amorphous InGaZnO4, O atom (neighbours Ga at 1.87 Å (which has 4 O), Ga at 1.92 Å (5 O), In at 2.09 Å (5 O); 2.91 Å from the defect) at an O vacancy (charge 0; the missing O was bonded to 2 In and 1 Ga; nearest metals In at 1.4 Å, Ga at 1.7 Å, In at 2.2 Å, Ga at 3.7 Å and Ga at 3.7 Å); r²SCAN (remark: not checked against measurements; a learned potential made the glass; with the core hole its sign may differ); O 1s binding energy shift without final-state effects, relative to the O average in the defect-free film 0.15 eV; initial-state O 1s core-level shift (CLS) from the same atom's binding energy in the pristine structure 0.41 eV